{"formula": "ScBC", "sg": "P6₃/mmc", "xc": "DFT (r2SCAN)", "resistivity times mean free path, ρλ (along c) [10⁻¹⁶ Ω m²]": 16.78}
{"formula": "Ni₂Y₂Te", "sg": "P-6m2", "case": "(0001) biaxial strain, ε = +2%", "xc": "HSEsol+SOC", "density of states within about 0.2 eV of the Fermi level [states/eV per atom]": 0.608, "energy relative to the unstrained cell [meV/atom]": 6.230, "mean in-plane stress, positive in tension [GPa]": 2.745}